DFT results

monoclinic InAl<sub>2</sub>B<sub>3</sub>N<sub>6</sub> (Cm), neutral B interstitial (B<sub>i</sub>), 36-atom cell by GGA-PBEsol (remark: doubtful: the moment doesn't fit the electron count, so bands are partly filled on this k-mesh) → theoretical widest gap near the Fermi level 0.908 eV, theoretical gap between filled and empty levels 0.000 eV
monoclinic Mg<sub>3</sub>WO<sub>6</sub> (P2<sub>1</sub>/c), Mo at the W position (Mo<sub>W</sub>), 1 in 4 by HSE → theoretical widest gap near the Fermi level 4.068 eV, theoretical gap between filled and empty levels 4.068 eV
monoclinic AlB<sub>2</sub>N<sub>3</sub> (Pm), neutral missing N atom (V<sub>N</sub>) (site 2 of 6), 48-atom cell by HSE → theoretical widest gap near the Fermi level 1.774 eV, theoretical gap between filled and empty levels 1.209 eV, net spin moment of the cell 1 μB, largest spin moment on one atom 0.114 μB
tetragonal BeAg2GeSe4 (I-4, no. 82), Bi_Se, 1 of 16 replaced by HSE → theoretical widest gap near the Fermi level 0.688 eV, theoretical gap between filled and empty levels 0.688 eV, net spin moment of the cell 1 μB, largest spin moment on one atom 0.215 μB
LaTaO4 (Cmc21), Sc substituting for Ta, 1 in 4 by TASK → theoretical widest gap near the Fermi level 3.001 eV, theoretical gap between filled and empty levels 0.878 eV
orthorhombic NbBr<sub>2</sub>I<sub>2</sub> (Immm), Se at the I position (Se<sub>I</sub>) (site 1 of 2), 1 in 16 by HSE06+D3 → theoretical widest gap near the Fermi level 1.397 eV, theoretical gap between filled and empty levels 1.397 eV, net spin moment of the cell 1 μB, largest spin moment on one atom 0.406 μB
monoclinic barium tungsten oxide (C2/c) by HISS → theoretical widest gap near the Fermi level 7.276 eV, theoretical gap between filled and empty levels 7.276 eV
trigonal Sc<sub>3</sub>In<sub>2</sub>AlN<sub>6</sub> (P-3m1), neutral missing In atom (V<sub>In</sub>), 36-atom cell by r²SCAN (remark: doubtful: the moment doesn't fit the electron count, so bands are partly filled on this k-mesh) → theoretical widest gap near the Fermi level 1.952 eV, theoretical gap between filled and empty levels 0.000 eV